First-principles data

With r2SCAN ΔSCF on r2SCAN+rVV10 geometries, we obtain for a surface O atom (bonded to Si, and to Al of the adsorbate; level with the adsorbate-free surface's top heavy atom; one of 2 alike) beside the adsorbed product of the step O-H* + O-AlEt2* → (O)2AlEt* + C2H6 (earlier: AlEt3 monomer binds at O-H and loses Et as C2H6) on am-SiO2 with a surface OH concentration of 4.1 per nm² (adsorbate coverage of 0.69 per nm²) (remark: its lab check passed, but had no case like this; one small patch, and a learned potential made the glass; the surface is metastable, as it has a lower form; the product may have lower forms) an O 1s binding energy (referenced to the vacuum level of the adsorbate-free surface, calibrated to one measured line) of 537.64 eV, an oxygen 1s core-electron binding energy shift (ΔCEBE) from the same level in the substrate of -0.56 eV, an O 1s initial-state shift vs. the substrate line of -0.65 eV and a final-state (screening) contribution to the O 1s binding energy shift from the substrate line of 0.09 eV.